Within r2SCAN meta-GGA, cubic perovskite Pd<sub>3</sub>YB is found to have a modulus of rigidity of 18 GPa and an E of 52 GPa.

Within r2SCAN meta-GGA, NaLi₂LuP₂ in P3̄m1 is found to have a modulus of rigidity of 45 GPa and an E of 101 GPa.

Within r2SCAN meta-GGA, lithium iridium boride (LiIrB) in Fddd (spin-restricted) is found to have a modulus of rigidity of 75 GPa and an E of 196 GPa.

Within r2SCAN meta-GGA, MgCoSi in P4/nmm is found to have a modulus of rigidity of 66 GPa and an E of 165 GPa.

Within DFT (PBE), Sc3Hf3FeGa2 in P-62m is found to have a modulus of rigidity of 47 GPa and an E of 119 GPa.

MnB4O6N in I-4m2 was studied in r2SCAN meta-GGA, where its modulus of rigidity equals 142 GPa and its E equals 361 GPa.

NbO2F in P6/mmm was studied in r2SCAN meta-GGA, where its modulus of rigidity equals 75.3 GPa and its E equals 190 GPa.

Within r2SCAN meta-GGA, niobium boride (Nb<sub>3</sub>B) in Pm-3n is found to have a modulus of rigidity of 59 GPa and an E of 160 GPa.